Calculations on K2TlAsCl6 (R3) with PBEsol yield a bulk elastic modulus of 19 GPa.

With TM, we obtain for Ag2HgPbSTe3 (Cm) a mean density of states in a window of roughly ±0.2 eV centred on E<sub>F</sub> of 0.123 states/eV per atom.

Calculations on Na<sub>8</sub>SeO<sub>3</sub> (Pm-3m, No. 221) with PBEsol yield an ε<sub>s</sub> of 9.5.

With HSE06, we obtain for ScIn2AlN4 (R-3m) (at 4 GPa) a calculated minimum direct band gap of 3.076 eV.

Calculations on RbNaCdSnS<sub>4</sub> (I-4, No. 82) with PBEsol yield a bulk elastic modulus of 27 GPa.

With r2SCAN0, we obtain for Ca<sub>4</sub>As<sub>2</sub>BrI (R-3m, No. 166) (applied [11-20]–[1-100] shear of +3%) a calculated band gap E<sub>g</sub> of 3.03 eV.

Calculations on CsLiI<sub>2</sub> (P4/nmm, No. 129) with PET-OMat-S (machine-learned potential) yield an average volume per atom of 43.3 A^3/atom.

Calculations on IrPt3Rh4 (R-3m) (at 3 GPa) with PBEsol yield a mean density of states in a window of roughly ±0.2 eV centred on E<sub>F</sub> of 1.473 states/eV per atom.